Compound; Space group; Case; Functional; Remark; Result
rutile (TiO2); -; titanium-site silver, net magnetization 1 μB (q = -2), 0 μB (q = -3); DD-r2SCAN; "depends on the cell's size; the host also self-traps holes; such values missed their lab check"; emission width at 0 K (hole capture at charge -3) 0.45 eV
free-standing (101) slab of polar orthorhombic (Pca21) ZrO2 with 8 cation layers; -; polar axis c, with 1 × (O²⁻ added on the positive face and O²⁻ taken off on the negative face) per 37 Å² cell; r2SCAN+rVV10; not checked against measurements; spacing between cation layers 7 and 8 (counted from the polarization's positive face) 1.706 Å
Si dangling-bond center (•Si≡N3) with its Si replaced by P near the interface between SiO2 and the underlying Si3N4; -; in the amorphous Si3N4, 6.8 Å away from interface 1; HSE06 hybrid DFT; "one site in one model; this method missed its lab check"; "transition level above valence band of amorphous Si3N4 (+2/0) 1.62 eV; transition level above valence band of amorphous Si3N4 (0/-2) 3.32 eV"
pristine NiAl (110) facet; -; "surface Ni atom (bonded to 6 Al and 4 Ni, and to Cl of the adsorbate; 0.2 Å below the adsorbate-free surface's top heavy atom; one of 2 alike) beside reacted SiMeCl3 (split into CH3Cl2Si (on Ni) and Cl (on Al and Ni)), adsorbed at a surface density of 1.08 × 10¹⁴ per cm²"; PBEsol ΔSCF on r2SCAN+rVV10 geometries; "its lab check passed, but had no case like this; other products may be lower"; "core-level Ni 2p3/2 binding energy (from the Fermi level, calibrated to one measured line) 852.46 eV; core-level Ni 2p3/2 binding-energy shift (relative to the substrate's own line) -0.42 eV"
aqueous cleavage of the Si-O bond of Si(OSi(OH)3)(OH)2-OSi(OH)3 (a cluster model of SiO2) by F⁻; -; explicit solvation by 3 further H2O, 1 mol dm⁻³ etchant, by an associative mechanism; r2SCAN-D4/SMD//B3LYP-D4; this method missed its lab check; "Gibbs energy of the reactant complex relative to the separated reactants (25 °C) -24.7 kJ/mol; Gibbs energy of the first transition state relative to the separated reactants (Si-F forms, 25 °C) 19.2 kJ/mol; Gibbs energy of the intermediate relative to the separated reactants (adduct, 25 °C) -1.3 kJ/mol; Gibbs energy of the second transition state relative to the separated reactants (Si-O breaks, 25 °C) 31.7 kJ/mol; Gibbs energy of the product complex relative to the separated reactants (25 °C) -3.0 kJ/mol"
wurtzite-structure AlN alloyed with Y at 25% cation-site occupancy, Y atoms filling entire columns along c; -; σ = 0, Al36Y12N48 supercell, monodomain; r2SCAN+rVV10; not checked against measurements; "piezoelectric constant e33 1.81 C/m²; piezoelectric constant e31 -0.68 C/m²; piezoelectric constant e15 -0.43 C/m²; piezoelectric constant e31,f of a clamped film -1.35 C/m²"
ferroelectric Pca2_1 Hf0.5Zr0.5O2(111) film sandwiched between Ru(0001) electrodes under short-circuit conditions; -; 6 cation planes thick, ordered alloy, hcp Ru strained to fit the film, abrupt single-domain model, polarization counted from cubic fluorite, polarized from bottom to top, with one added O atom just above cation plane 5 from the bottom (by its place in the cubic fluorite), one per 45 Å², neutral cell, planes counted from the interface that the polarization points away from; r2SCAN+rVV10; not checked against measurements; "defect-induced band shift relative to the Fermi level in cation plane 1 -0.04 eV; defect-induced band shift relative to the Fermi level in cation plane 2 -0.10 eV; defect-induced band shift relative to the Fermi level in cation plane 3 -0.16 eV; defect-induced band shift relative to the Fermi level in cation plane 4 -0.22 eV; defect-induced band shift relative to the Fermi level in cation plane 5 -0.31 eV; defect-induced band shift relative to the Fermi level in cation plane 6 -0.26 eV"
θ-Al2O3; C2/m; oxygen vacancy paired with the aluminum vacancy, charge 0, spin 1/2, on the Al site with 4 O at a mean 1.77 Å and the O site with 3 Al at a mean 1.83 Å, about Cs symmetry, nucleus: Al with 4 O at 1.73 to 1.80 Å, 3.21 Å from the atom with the most spin; r2SCAN on HSE06 geometries; -; net spin on the atom (in its Voronoi cell) -0.001 electrons
gaseous tris(tert-butoxo)bismuth (Bi(OtBu)3); -; "O atom (bonded to C and Bi; one of 3 alike), isolated, in vacuum"; HSE06 ΔSCF on r2SCAN+rVV10 geometries; its lab check passed, but lacked some of these elements; "core-level O 1s binding energy (from the vacuum level, calibrated to one measured line) 535.94 eV; core-level O 1s binding-energy shift (relative to O bonded to 2 H in gaseous H2O) -3.96 eV"
the reaction Ru(CH3CH)* → Ru* + CH3CH* on Ru(10-11); -; -; r2SCAN+rVV10//rev-vdW-DF2; "the same calculation in rev-vdW-DF2 missed its lab check; an earlier saddle may be higher"; activation barrier from the adsorbed reactant 0.29 eV
(Dy, H) co-doped rutile TiO2 (1 Ti-site Dy and 1 interstitial H in 8 f.u.); -; lowest-energy config. found, stress = 0, SG P1, ideal rutile axes, a ≤ b; DFT-LDA; "the same calculation in r2SCAN+rVV10 missed its lab check; undoped rutile TiO2 comes out much too soft"; "soft-mode frequency along a 196 cm-1; soft-mode frequency along b 183 cm-1; soft-mode frequency along c 108 cm-1; soft-mode share of the ionic permittivity along a 0.41; soft-mode share of the ionic permittivity along b 0.21; soft-mode share of the ionic permittivity along c 0.30"
CH3OH* dissociation to CH3O* + H* on Cl/Rh(111) with 6.0 Cl atoms/nm²; -; in-plane cell area 1.01 nm²; optB88-vdW//rev-vdW-DF2; not checked against measurements; reaction energy (each species adsorbed separately) 0.55 eV
Ru2Al3; I4/mmm; native aluminum interstitial, Al-Al dumbbell on the Al site, approximately along ⟨010⟩; r2SCAN + dilute-defect thermodynamics; "not checked against measurements; uses lower magnetic states in which it wasn't relaxed"; "effective (Arrhenius) formation energy at 300 °C (stoichiometric crystal) 5.29 eV; effective (Arrhenius) formation energy at 300 °C (0.2 at.% excess Al) 4.55 eV; effective (Arrhenius) formation energy at 300 °C (0.2 at.% excess Ru) 6.03 eV"
free pair of neutral cadmium and tungsten atoms; -; lowest state found, E(AB) − E(A) − E(B); scalar-relativistic Hartree-Fock; not checked against measurements; "interaction energy (0.4 Å apart) 7937.3 eV; interaction energy (0.45 Å apart) 5474.6 eV; interaction energy (0.5 Å apart) 3879.9 eV; interaction energy (0.6 Å apart) 2104.6 eV; interaction energy (0.7 Å apart) 1208.8 eV; interaction energy (0.8 Å apart) 709.3 eV"
gas-phase dissociative ionization e⁻ + GaCl2(dmp) → GaCl2⁺ + dmp + 2 e⁻; -; dmp: 3-dimethylaminopropyl; B2GP-PLYP-D3(BJ)//ωB97X-D3(BJ); not checked against measurements; thermochemical threshold energy at 0 K 12.37 eV
gaseous Pd(hfac); -; name: (hexafluoroacetylacetonato)palladium; ωB97M-V//ωB97X-D3(BJ); spin-contaminated; change in the cation's energy on relaxing from the neutral's geometry -0.51 eV
the gas-phase dissociation TaI4⁻ → TaI3⁻ + I; -; -; ωB97M-V//ωB97X-D3(BJ); not checked against measurements; dissociation energy at 0 K 3.55 eV
bare β-Ga2O3(010); -; ligand transfer O* + SiF4 → O-SiF3* + F*, which hands F to a top Ga atom (originally bonded to 3 O), 1.37 nm² cell; transition-state theory on ωB97M-V//r2SCAN+rVV10; "not checked against measurements; a higher saddle may lie on the way; the saddle covers only a later part of the step; the surface is metastable, as it has a lower form"; "log10 of the rate constant of crossing the barrier in s⁻¹ (from the adsorbed state, 150 °C) 10.9; log10 of the rate constant of crossing the barrier in s⁻¹ (from the adsorbed state, 250 °C) 11.3; log10 of the rate constant of crossing the barrier in s⁻¹ (from the adsorbed state, 350 °C) 11.6"
interstitial H near the a-HfO2/a-InGaZnO4 interface; -; site in a-InGaZnO4 at 1.0 Å from interface no. 2, bound to 1 O in the +1 state and to 1 Hf plus 2 Zn in the -1 state; HISS; "one site in one model; one charge is only metastable; the same calculation in HSE06 missed its lab check"; transition level above valence band of amorphous InGaZnO4 (+1/-1) 4.66 eV
Ru_3 on fully CH3-terminated Si(111) (one CH3 on each top Si atom); -; lowest-energy geometry found, no chemical reaction with the support; r2SCAN+rVV10; "this method missed its lab check; may include a change of the surface itself; an atom lies within the surface; includes the cost of raising sunken adatoms to the surface; a much lower form may have been missed; rests on an intact structure that is metastable against reacting with the surface"; energy to detach one atom as an isolated adatom -0.70 eV
BaTiO3 (perovskite, 8 f.u.) with 1 Y-for-Ti and 1 Ta-for-Ti substitutions; -; lowest-energy config. found, stress = 0, SG Cm, pseudocubic a ≤ b ≤ c; r2SCAN+rVV10; not checked against measurements; "lattice constant a 4.041 Å; lattice constant b 4.041 Å; lattice constant c 4.142 Å; volume per formula unit 67.62 Å³; mean bond angle at the anions that join octahedra 171.8 degrees; largest deviation of a cell angle from 90° 0.2 degrees"
aqueous [Ga(C2HO4)(H2O)5]²⁺; -; "octahedral, singlet, ligand bound by 1 carboxyl O, protonated at carboxyl O; ligand, in any protonation state: oxalate"; B3LYP-D4/C-PCM with no outer waters; -; "O-H bond length of the most positive H 0.974 Å; zero-point energy 433.6 kJ/mol; coordination number of Ga 6"
clean ZnO(10-10) surface (wurtzite, B4); -; reaction MoO2Cl2 → MoO2Cl* + Cl* (dissociative adsorption), A = 1.34 nm² per surface cell; ωB97M-V//r2SCAN+rVV10; not checked against measurements; "adsorption energy before reaction (negative if bound) -2.53 eV; reaction energy (from the separated reactants to the product) -3.19 eV"
amorphous mixed oxide of indium, gallium and zinc in the atomic proportions 4:2:3; -; "O atom (bonded to 3 In and 1 Zn; 2.97 Å from the defect) at an O vacancy holding one H (charge -1; as H on metal; the missing O was bonded to 1 In, 1 Ga and 1 Zn; nearest metals Ga at 1.4 Å, In at 1.8 Å, Zn at 2.2 Å, In at 3.2 Å and Zn at 3.3 Å)"; HSE06 on r2SCAN geometries; "such values missed their lab check; a learned potential made the glass; it may ionize in a larger cell; metals trap two of the electrons, and in HSE06 such forms are almost never as stable as charge +1"; quadrupole coupling C_Q of ¹⁷O 1.57 MHz